DFT results

With rVV10, we obtain for SnAs₄Se₇ (P3̄m1, trigonal) a bulk modulus of 44 GPa.
With hybrid DFT (HSE06), we obtain for Pd₂Mg₃Ca₂ (C2/m, monoclinic) (-1% biaxial strain in the (001) plane) a computed band gap of 0.00 eV.
Calculations on hexagonal Mn₃Ge (P6₃/mmc, hexagonal) (+2.4% biaxial strain in the (11-20) plane) with PET-OMat-S (machine-learned potential) yield a volume of 12.2 Å³ per atom.
Calculations on MnF₃ (manganese trifluoride) (R3̄c, rhombohedral) (on the lattice of CoF3) with TM yield a net moment of 1.00 μB per atom.
Calculations on VMoS₂Se₂ (P6̄m2, hexagonal) with rVV10 yield a net moment of 0.14 μB per atom.
Calculations on WSrBa₂O₆ (C2/m, monoclinic) with DFT (r2SCAN) yield a volume of 15.8 Å³ per atom.
With r2SCAN+D4, we obtain for Au₃AsTe₄ (I4̄2m, tetragonal) (+1.5% biaxial strain in the (001) plane) a density of states within about 0.2 eV of the Fermi level of 0.403 states/eV per atom, an energy relative to the unstrained cell of 1.537 meV/atom and a mean in-plane stress, positive in tension of 0.524 GPa.
Calculations on Hf2Ti2Al3 (P6/mmm) with PET-OMat-S (machine-learned potential) (remark: without LO-TO splitting) yield a top optical phonon of 445 cm⁻¹.
Calculations on GaIn₄PAs₄ (Imm2, orthorhombic) (-0.8% uniaxial strain along [010]) with PET-OMat-S (machine-learned potential) (remark: without LO-TO splitting) yield a top optical phonon of 300 cm⁻¹.
With DFT-PBEsol, we obtain for InCo₂Ti (Fm3̄m, cubic) a volume of 13.4 Å³ per atom.
With PET-OMAD-S (machine-learned potential), we obtain for Ga2Al2As3Bi (R3m) an elastic constant C44 of 26.41 GPa, a Poisson's ratio (Hill average) of 0.282, a longitudinal speed of sound in a polycrystal of 4.286 km/s, a transverse speed of sound in a polycrystal of 2.362 km/s and an elastic Debye temperature of 268.9 K.
With DFT (LDA), we obtain for NbTaSSe₃ (P3m1, trigonal) (remark: doubtful: it includes the strain energy of another functional's geometry) an energy of formation of -0.94 eV per atom.
Calculations on Zr₃HfS₃Se₅ (P3m1, trigonal) with r2SCAN+D3(BJ) yield a volume of 24.4 Å³ per atom.
Calculations on ZnLa2VO6 (R-3) with r2SCAN+D3(BJ) yield a computed band gap of 0.62 eV.
Calculations on Pd₃PtSr₂ (R3̄m, rhombohedral) with hybrid DFT (HSE06) yield a density of states within about 0.2 eV of the Fermi level of 0.301 states/eV per atom.
With DFT (LDA), we obtain for SO₂ (sulfur(IV) oxide) (Aea2, orthorhombic) (at 2 GPa) a lowest optical phonon at the zone centre (negative if imaginary) of 84.77 cm⁻¹.